First-principles data

PBE0-D3(BJ)//ωB97X-D3(BJ) run on the gas-phase ion-pair formation e⁻ + ZrCl(NH2)3 → ZrCl(NH2)2⁺ + NH2⁻ + e⁻ (remark: not checked against measurements) finished: thermodynamic threshold (T = 0 K) = 10.00 eV
ωB97M-V//ωB97X-D3(BJ) run on gas-phase DEA reaction SnBrI + e⁻ → SnI⁻ + Br (remark: not checked against measurements) finished: thermodynamic threshold (T = 0 K) = 1.70 eV
PBEsol ΔSCF on r²SCAN+rVV10 geometries run on bare Ir(111) slab, C atom (bonded to H, 2 C and Ir; one of 6 alike) of intact adsorbed (1,3-cyclohexadiene)(methylcyclopentadienyl)iridium, coverage 0.98 per nm² (remark: not checked against measurements; partly dissociated, with a bond stretched by over 18%) finished: core-level C 1s binding-energy shift (relative to C bonded to H, 2 C and Ir in gaseous Ir(MeCp)(chd), 1.44, 1.52 and 2.13 Å from its heavy neighbours, after adding the adsorbate-free surface's work function) = 0.61 eV
transition-state theory on rev-vdW-DF2//r²SCAN+rVV10 run on Mo(110) (clean surface), reaction Ru(tmm)(CO)3 → C7H5O3Ru* + H* (by C-H scission; Ru(tmm)(CO)3 = tricarbonyl(trimethylenemethane)ruthenium) at a full inhibitor layer of pyridine (bound by pyridine → C5H4N* + ½ H2; 4.6 per nm²), less one molecule per cell,, 1.54 nm² cell, gas at 10 Pa (remark: not checked against measurements; assumes that the H is carried off; the inhibitors move aside, over an unknown barrier; with estimated vibrations) finished: log₁₀ of the net reaction rate per surface site (s⁻¹) at 150 °C, side reactions ignored = -9.0, log₁₀ of the net reaction rate per surface site (s⁻¹) at 250 °C, side reactions ignored = -7.9, log₁₀ of the net reaction rate per surface site (s⁻¹) at 350 °C, side reactions ignored = -7.1
rev-vdW-DF2 run on reaction Co(CH3CH(CH2)NC(CH3)NCH(CH3)CH3)(iPr-amd)* → Co(iPr-amd)* + CH3CH(CH2)NC(CH3)NCH(CH3)CH3* on Al/Co-terminated CoAl(110), iPr-amd: N,N'-diisopropylacetamidinate (remark: this method puts whole depositions too far uphill; the program warned about an electronic state) finished: reaction energy relative to isolated adsorbed species, without coadsorbate interactions = -0.95 eV
LAK on r²SCAN geometries run on a-In–Ga–Zn–O with cation ratio In:Ga:Zn = 1:3:6, 21 Ga atoms, defect-free, quenched sample 3 (remark: such values missed their lab check; a learned potential made the glass) finished: mean absolute ⁷¹Ga NQCC (C_Q) over all Ga nuclei = 14.4 MHz, mean absolute ⁷¹Ga quadrupolar coupling constant C_Q over the 19 sites coordinated by 4 O atoms = 15.2 MHz
HSE06 on r²SCAN+rVV10 geometries run on GaN (wurtzite), Zn content 4.17% and Hf content 4.17% of cation sites, stress-free, one quasi-random Ga44Zn2Hf2N48 cell (remark: this method missed its lab check) finished: computed energy band gap (counting any defect levels) = 3.11 eV
HSE06 (relaxed in HSE06) run on interstitial molecular H₂ in amorphous indium gallium oxide (In:Ga = 3:1) (remark: a learned potential made the glass; not checked against measurements) finished: σ of the lowest single-step E_a over void-adjacent sites (H₂ → M–H + O–H, q = 0) = 0.12 eV, H₂ migration barrier standard deviation (lowest single hop per site, over sites next to voids, defect charge 0) = 0.65 eV
r²SCAN run on amorphous In-Ga-Zn oxide (In:Ga:Zn = 3:1:1), O atom (bonded to 2 In and 1 Ga; 3.98 Å from the defect) at interstitial H (charge -1; as H on metal; nearest metals Zn at 1.7 Å, In at 1.9 Å, In at 3.0 Å, In at 3.3 Å and Ga at 3.4 Å) (remark: such values missed their lab check; a learned potential made the glass; usually not the lowest form at this charge) finished: ¹⁷O C_Q = 4.96 MHz, electric-field-gradient (EFG) asymmetry η = 0.82
r²SCAN+rVV10 run on SiH₂Cl₂ on fluorinated rutile TiO₂(110) (5.2 terminal F and 5.2 bridging F per nm²), coverage 0.87 per nm², reacted: split into SiHF2Cl (with F2 from the surface, unbound) and HCl (unbound), 1 Si-H and 1 Si-Cl bonds opened and 1 Cl-H bond formed (remark: not checked against measurements; electrons probably enter the slab's conduction band, so it's sensitive to the cell and method; depends on the slab's thickness; the surface is metastable, as it has a lower form; other products may be lower) finished: energy of reactive adsorption from the gas phase, negative for exothermic adsorption = -1.88 eV
transition-state theory on r²SCAN+rVV10 run on Ru(0001) (clean surface), reaction Ru(chd)(CO)3 → C9H7O3Ru* + H* (by C-H scission; Ru(chd)(CO)3 = tricarbonyl(1,3-cyclohexadiene)ruthenium) at a full inhibitor layer of (dimethylamino)trimethylsilane (bound by SiMe3(NMe2) → SiC5H14N* + ½ H2; 1.9 per nm²), 1.57 nm² cell, gas at 10 Pa (remark: not checked against measurements; from a constrained structure, not a true saddle; the inhibitors move aside, over an unknown barrier; the top may be a constrained point on the way into the layer; with estimated vibrations) finished: log10 of the first-order pre-exponential factor for reaction of the adsorbed species in s⁻¹ at 250 °C = 12.1, log10 of the first-order rate constant for reaction of the adsorbed species, in s⁻¹, at 250 °C = 1.9
RPBE on r²SCAN geometries run on Ir_i in amorphous Mo₂C, relaxed from the largest voids, mean over sites (remark: the same calculation in r2SCAN missed its lab check; a learned potential made the glass; other atoms move most in some hops; single hops understate the barrier to diffusion) finished: minimum single-hop barrier = 2.09 eV, saddle-point solution energy of the lowest-barrier hop vs. bulk Ir = 2.90 eV